Simulation summary

orthorhombic ordered Sn0.1Si0.4Ge0.5 (Imm2, orthorhombic) | DFT-r2SCAN (remark: doubtful) | CBM effective mass: 0.26 m0
hexagonal LaFI2 (P6_3/mmc, hexagonal) | r2SCAN+D3(BJ) | CBM effective mass: 1.36 m0
orthorhombic NaNbS3 (Amm2, orthorhombic) | DFT-r2SCAN | CBM effective mass: 0.47 m0
tetragonal LiBaSb (P4/nmm, tetragonal) | DFT-r2SCAN (remark: doubtful) | CBM effective mass: 0.58 m0
rhombohedral RhAl3S6 (R-3, rhombohedral) | r2SCAN+SOC | CBM effective mass: 0.71 m0
monoclinic Ca2S3O3 (C2, monoclinic) | BEEF-vdW | CBM effective mass: 0.62 m0
tetragonal K2BeGeTe4 (I-4, tetragonal) | DFT-PBEsol | CBM effective mass: 3.23 m0
Li2ZnSiS4 (I-42m) | DFT-PBEsol | CBM effective mass: 0.28 m0
tetragonal NaLiSeO4 (I-4, tetragonal) | DFT-r2SCAN | CBM effective mass: 0.64 m0
tetragonal K2TeO4 (I4/mmm, tetragonal) | DFT (LDA) | CBM effective mass: 0.61 m0
monoclinic Mg2HgSeTe2 (Cm, monoclinic) | r2SCAN+rVV10 | CBM effective mass: 0.16 m0
orthorhombic InGa2Al3Sb6 (Pmm2, orthorhombic) | MS-PBEl | CBM effective mass: 0.05 m0
orthorhombic NaScH4 (Cmcm, orthorhombic) | DFT-PBEsol | CBM effective mass: 0.92 m0
orthorhombic Be2SnZn2Se5 (Imm2, orthorhombic) | MGGAC | CBM effective mass: 0.52 m0
rhombohedral Pb2CdSnTe4 (R-3m, rhombohedral) | BEEF-vdW | CBM effective mass: 0.14 m0
monoclinic CaAuO2 (C2/m, monoclinic) | mBJ | CBM effective mass: 0.47 m0
monoclinic CsRbPb2F6 (Pm, monoclinic) | DFT-r2SCAN (remark: doubtful) | CBM effective mass: 1.08 m0
hexagonal NaSnAs (P6_3mc, hexagonal) | r2SCAN+D3(BJ) | CBM effective mass: 0.26 m0
rhombohedral Na2SrPbI6 (R3, rhombohedral) | DFT-PBEsol (remark: doubtful) | CBM effective mass: 1.18 m0
monoclinic ordered MgSe0.75Te0.25 (Cm, monoclinic) | DFT-PBEsol | CBM effective mass: 0.19 m0
monoclinic Na2Li4AcScP4 (C2/m, monoclinic) | vdW-DF-cx (remark: doubtful) | CBM effective mass: 0.50 m0
orthorhombic Cd2Zn2S3Se (Cmm2, orthorhombic) | r2SCAN+D3(BJ) | CBM effective mass: 0.16 m0
trigonal Li3Nb2BiO9 (P-3m1, trigonal) | vdW-DF3-opt1 | CBM effective mass: 0.42 m0
tetragonal ordered Cs2S0.5Se0.5 (P4/mmm, tetragonal) | DFT-HSE06 | CBM effective mass: 0.34 m0